First-principles data

r2SCAN meta-GGA gives Mn3Co3Sn2 (Amm2) (-1% biaxial strain in the (001) plane) a calculated band gap of 0.0 eV.
DFT-LDA gives SnGe3 (P3m1) (remark: without LO-TO splitting) a top zone-centre optical mode of 281 cm^-1.
LAK gives TaWAl10 (P312) (+2.4% uniaxial strain along [11-20]) (remark: doubtful) an electronic density of states near the Fermi level (within about 0.4 eV) of 0.261 states/eV per atom.
r2SCAN meta-GGA predicts that CoMnTe2 (#164) has an electronic density of states near the Fermi level (within about 0.2 eV) of 0.259 states/eV per atom, a Fermi-surface average of vF of 7.052 10⁵ m/s, a spin polarization around the Fermi energy of 90.33 % and a largest local magnetic moment (spin contribution) of 4.113 μ_B.
GFN1-xTB (tight binding) gives ordered W0.75Mo0.25S2 (#25) ((010) in-plane biaxial strain of -1%) a volume per atom of 17 Å^3/atom.
r2SCAN meta-GGA predicts that Ge3Pb3STe5 (#47) has a theoretical density of 6.950 g/cm3, a ⟨dNN⟩ of 3.065 Å, a lattice constant a of 4.406 Å, a lattice parameter b of 6.190 Å, a lattice constant c of 13.22 Å and an average Ge-site bond length (6 nearest neighbors) of 3.112 Å.
PET-OMat-S (machine-learned potential) predicts that Mg2S3Sn (#164) has a ΔHf of -1.0 eV/atom.
DFT (PBEsol) gives Al10CuTa (#148) a lattice constant a of 4.981 Å, a lattice constant c of 26.34 Å, a theoretical density of 4.527 g/cm3, a ⟨dNN⟩ of 2.718 Å, a d_min(Ta–first shell) of 2.768 Å and a longest Ta–X distance (X = first-shell neighbor) of 2.876 Å.